Relaxed structures from a DFT study of a free-standing (010) film of 6 cation layers cut from monoclinic (P21/c) HfO2; with 2 NH3 taken up on each face per 26 Å² cell

They can include metastable forms, forms that only their symmetry keeps from distorting, and reference structures, such as a clean host or a free molecule. Many lattices were held, and may come from another functional. Learned potentials proposed many of the starting structures, and made any amorphous part.

A film (12 H, 12 Hf, 4 N and 24 O atoms), relaxed in r2SCAN+rVV10:
52
Lattice="5.0868 0 0 0.8486 5.1799 0 0 0 32.8" pbc="T T F"
H 1.5 0.83 7.013
H 5.371 1.98 7.084
H 5.075 0.378 7.445
N 0.665 1.138 7.499
H 3.035 3.025 7.647
H 3.729 1.597 8.107
N 3.27 2.43 8.431
O 3.31 5.021 8.769
H 1.666 4.124 8.891
O 0.899 3.524 8.961
Hf 1.686 1.507 9.654
Hf 4.2 3.735 10.028
O 4.926 1.668 10.502
O 2.687 2.708 11.146
O 2.282 0.143 11.203
O 5.413 4.314 11.626
Hf 3.881 1.09 12.208
Hf 2.081 4.123 12.66
O 0.529 0.874 13.242
O 3.233 2.516 13.658
O 3.666 5.11 13.803
O 0.96 3.46 14.234
Hf 1.674 1.53 14.816
Hf 4.289 3.684 15.246
O 4.997 1.744 15.834
O 2.292 0.111 16.296
O 2.719 2.7 16.356
O 5.42 4.335 16.815
Hf 3.864 1.092 17.403
Hf 2.095 4.114 17.836
O 0.524 0.855 18.43
O 3.238 2.512 18.849
O 3.655 5.103 18.996
O 0.937 3.441 19.386
Hf 1.657 1.531 19.985
Hf 4.307 3.687 20.451
O 5.004 1.736 21.052
O 2.703 2.733 21.444
O 2.24 0.111 21.513
O 5.39 4.279 22.097
Hf 3.758 1.151 22.567
Hf 2.127 4.08 23.057
H 1.189 1.615 23.718
N 0.444 0.926 23.797
O 2.941 2.433 23.898
O 3.723 5.03 24.163
H 2.599 0.63 24.664
H 5.229 0.941 24.767
H 4.996 4.077 24.897
N 0.869 3.715 25.028
H 0.837 2.74 25.29
H 1.326 4.21 25.787

A film (12 H, 12 Hf, 4 N and 24 O atoms), relaxed in r2SCAN+rVV10:
52
Lattice="5.0868 0 0 0.8486 5.1799 0 0 0 32.6" pbc="T T F"
H 1.502 0.836 7.022
H 5.374 1.987 7.098
H 5.079 0.385 7.46
N 0.669 1.144 7.511
H 3.039 3.032 7.657
H 3.732 1.603 8.116
N 3.275 2.436 8.441
O 3.315 5.027 8.78
H 1.672 4.13 8.902
O 0.904 3.53 8.971
Hf 1.691 1.513 9.665
Hf 4.206 3.741 10.039
O 4.932 1.673 10.512
O 2.287 0.149 11.214
O 2.693 2.714 11.157
O 5.418 4.319 11.637
Hf 3.886 1.096 12.219
Hf 2.087 4.13 12.67
O 0.533 0.881 13.253
O 3.238 2.523 13.668
O 3.671 5.118 13.813
O 0.965 3.468 14.244
Hf 1.678 1.538 14.826
Hf 4.295 3.693 15.256
O 5.001 1.753 15.843
O 2.297 0.121 16.305
O 2.724 2.709 16.367
O 5.425 4.345 16.825
Hf 3.869 1.102 17.414
Hf 2.102 4.125 17.846
O 0.531 0.868 18.438
O 3.244 2.523 18.861
O 3.661 5.114 19.003
O 0.944 3.455 19.395
Hf 1.663 1.544 19.993
Hf 4.314 3.698 20.462
O 5.011 1.752 21.06
O 2.246 0.123 21.516
O 2.705 2.742 21.466
O 5.406 4.304 22.093
Hf 3.766 1.163 22.58
Hf 2.143 4.108 23.064
H 1.208 1.638 23.68
N 0.47 0.947 23.79
O 3.014 2.488 23.924
O 3.737 5.066 24.153
H 2.595 0.646 24.671
H 4.948 3.252 24.691
H 0.214 0.988 24.77
N 0.781 3.61 24.971
H 1.295 2.909 25.493
H 5.661 4.393 25.578
